an independent-particle absorption spectrum (r2SCAN, shifted to G0W0's gap) gives ordered GeTe0.5Se0.5 (R3m) (gap: G0W0, wavelength: 1064, thickness: 500) a theoretical offset of the absorption edge above E_g of 0.54 eV, a variation of the optical absorption onset with polarisation of 0.00 eV, an absorption coefficient at 1064 nm of 10.95 per μm, a photovoltaic efficiency limit for an absorber thickness of 500 nm of 12.7 %, a RI at 1064 nm of 5.49 and a birefringence at a wavelength of 1064 nm of 2.076.
DFT (r2SCAN) gives CuSeS (P213) a ρ of 5.47 g cm⁻³, a formation energy with respect to competing phases of 53 meV/atom, a cohesive energy of 3.26 eV atom⁻¹ and a DOS at the Fermi level of 0.53 per eV per atom.
DFT (r2SCAN) gives RbPdNbS3 (Cmcm) a formation energy from the elements of -1.0 eV atom⁻¹.
a learned potential, which relaxed it where DFT didn't gives YTe2I (Cmcm) a MLFF-relaxed volume of 31.18 A^3/atom, a formation energy from geometry optimization with a machine learning interatomic potential alone of -1.035 eV atom⁻¹ and a MLIP hull distance at the MLIP-optimized geometry of 239 meV/atom.
DFT (r2SCAN) gives TiOF2 (Pm) a formation energy with respect to competing phases of 34 meV/atom.
DFT (r2SCAN) gives HfRe2 (Fd-3m) a cell volume per atom of 17 A^3/atom.
DFT (r2SCAN) gives Y2MgCu2 (Cmmm) a ħω_p (minimum over directions) of 2.37 eV, an ω_p (maximum over directions) of 4.83 eV, a square root of the Fermi-surface average of v_F² of 4.47 10⁵ m/s, a ρ_0λ of 13.9 10⁻¹⁶ Ω m², a best-axis resistivity scaling figure of merit ρ_0 × λ of 9.9 10⁻¹⁶ Ω m² and a (ρλ)_max (worst axis) of 34.4 10⁻¹⁶ Ω m².
the Bethe-Salpeter equation (on r2SCAN's bands) gives Pb2(C2O4)Cl2 (C2/m) a total oscillator strength of the lowest bright exciton of 0.53 per nm³, a singlet–triplet energy gap ΔE_ST of 553.1 meV, a lowest singlet exciton binding energy from the Bethe–Salpeter equation of 1.495 eV and a splitting between the lowest singlet and the lowest bright exciton of 906 meV.
DFT (r2SCAN) gives SrNb2O4 (Pbcm) a highest hole effective mass in any crystal direction of 0.82 mₑ, a separation ΔE between the top valence band and the next lower band at the hole band edge of 0.55 eV, a minimum energy separation to the next conduction band for states near the CBM of 0.27 eV, a closest approach in energy of the top valence band to the next lower band around the VBM of 0.35 eV, an abs(E_c↑ − E_c↓) of 0.00 eV and a splitting between the spin-up and spin-down valence band maxima of 0.00 eV.
DFT-PBEsol gives Li3Pd2Bi2 (R3m) a ρ of 8.35 g cm⁻³ and a DOS at the Fermi level of 0.39 per eV per atom.
hybrid DFT (HSE06) predicts that GeF2 (P212121) has a theoretical band gap E_g of 5.2 eV.
r2SCAN+rVV10 gives InNb2CS2 (P-3m1) a cell volume per atom of 18 A^3/atom.